DFT results

With DFT (r2SCAN), we obtain for KGa2Mo6N9 in P-6m2 a heat of formation of -0.37 eV/atom.
With DFT (r2SCAN), we obtain for CuGeLi₂S₄ in I-42m a heat of formation of -0.78 eV/atom.
Calculations on O₆ReTa in Pc with DFT (r2SCAN) yield a heat of formation of -2.23 eV/atom.
With r²SCAN+rVV10, we obtain for AlBeCuHgTe₄ in P222₁ a heat of formation of -0.34 eV/atom.
With r²SCAN+rVV10, we obtain for MgSe₃Sn in R-3 a heat of formation of -0.79 eV/atom.
With DFT (r2SCAN), we obtain for Mo₃O₁₂Rh₂ in Pbcn a heat of formation of -1.72 eV/atom.
Calculations on Ba₂CaO₆Se in Fm-3m with hybrid DFT (HSE06) yield a heat of formation of -2.20 eV/atom.
With DFT (r2SCAN), we obtain for Sr19CuIn12 in Pm a heat of formation of -0.42 eV/atom.
Calculations on Cs₂Pd₃RhTe₆ in R-3m with r²SCAN+rVV10 yield a heat of formation of -0.62 eV/atom.
Calculations on GaHIn₂O₅ in Pmn2₁ with DFT (r2SCAN) yield a heat of formation of -1.76 eV/atom.
With DFT (r2SCAN), we obtain for O₈Sc₅Tl in C2/m a heat of formation of -3.40 eV/atom.
With DFT (r2SCAN), we obtain for K₃O₄Pt in P2/c a heat of formation of -1.16 eV/atom.
With DFT (r2SCAN), we obtain for Al₂Bi₂KRu₆Ti₆ in P-4m2 a heat of formation of -0.66 eV/atom.
Calculations on ZnIn8Al6SiP16 in P-4 with r²SCAN+rVV10 yield a heat of formation of -0.48 eV/atom.
With r²SCAN+U, we obtain for O₄PtW in P4₂/m a heat of formation of -1.46 eV/atom.
Calculations on NbPt₂Zn in I4/mmm with DFT (r2SCAN) yield a heat of formation of -0.59 eV/atom.
With DFT (r2SCAN), we obtain for Co₂H in Pbcn a heat of formation of 0.07 eV/atom.
Calculations on BaGeRuZr₂ in P4/nmm with DFT (PBEsol) yield a heat of formation of -0.51 eV/atom.
Calculations on Ba4Al6O13 in I-43m with hybrid DFT (HSE06) yield a heat of formation of -3.12 eV/atom.
Calculations on La₄RhTe₃ in P2/c with r²SCAN+rVV10 yield a heat of formation of -1.54 eV/atom.
Calculations on SiI2 in Pnma with r²SCAN+rVV10 yield a heat of formation of -0.32 eV/atom.
With r²SCAN+rVV10, we obtain for BeF₄Sn in Cm a heat of formation of -2.97 eV/atom.
With r²SCAN+U, we obtain for Cu₁₆Gd₇O₃₂W in C2 a heat of formation of -1.83 eV/atom.
Calculations on HfTiGa4 in I-4m2 with DFT (r2SCAN) yield a heat of formation of -0.49 eV/atom.